{"formula": "amorphous SiO₂ film surface with an areal OH density of 4.1/nm²", "case": "Mo(CO)6 adsorbed on a full inhibitor layer of CF3COOH (bound by CF3COOH + OH* → C2O2F3* + H2O; 3.4 per nm²), less one molecule per cell,, 1.45 nm² periodic slab model", "xc": "transition-state theory on optB88-vdW//r²SCAN+rVV10", "remark": "not checked against measurements; one patch of a glass that a learned potential made; the slab has a lower form; with estimated vibrations", "activation energy of non-dissociative desorption at 250 °C (Arrhenius) [eV]": 0.70, "lg(k_des/s⁻¹), molecular desorption, T = 150 °C": 8.0, "lg(k_des/s⁻¹), molecular desorption, T = 250 °C": 9.7, "lg(k_des/s⁻¹), molecular desorption, T = 350 °C": 10.7}
{"formula": "clean Ru(0001) surface", "case": "MoCl5 adsorbed on a full inhibitor layer of bis(dimethylamino)dimethylsilane (bound by SiMe2(NMe2)2 → SiC6H17N2* + ½ H2; 1.9 per nm²), 1.57 nm² periodic slab model", "xc": "transition-state theory on r²SCAN+rVV10", "remark": "not checked against measurements; the adsorbed precursor is ionized, so this holds only at about one per cell; with estimated vibrations", "activation energy of non-dissociative desorption at 400 °C (Arrhenius) [eV]": 2.20, "log10(A_des / s⁻¹) for molecular desorption at 400 °C": 16.8, "lg(k_des/s⁻¹), molecular desorption, T = 250 °C": -4.4, "lg(k_des/s⁻¹), molecular desorption, T = 400 °C": 0.4, "lg(k_des/s⁻¹), molecular desorption, T = 550 °C": 3.3}